Calculated properties

MgZnGeSiO6 [R3]
functional: rigid-ion Morse (force field)
Debye temperature from elastic constants: 665.4 K

α-TiCl3, Cd-on-Ti substitution (Cd_Ti), 25% Cd doping
functional: LDA
total magnetic moment per cell: 2.091 μB
highest spin moment of any atom: 0.786 μB

Al5P4As [Cm, no. 8], neutral antisite P on the Al sublattice (P_Al) (next to 2 As and 2 P), 30-atom supercell, referenced to the pure elements
functional: GGA-PBEsol
remark: doubtful: it relaxed to a cell whose proportions differ from the given one's by over 8%
formation enthalpy: 2.7 eV

LaRhSi3 [I4mm, no. 107], Ga-on-Si substitution (Ga_Si) (5-fold site), 1-in-15 replacement
functional: r²SCAN
remark: doubtful: the average over energy may be far from the value at the Fermi level itself, and can even change the other way
density of states within about 0.4 eV of the Fermi energy: 0.309 states/eV per atom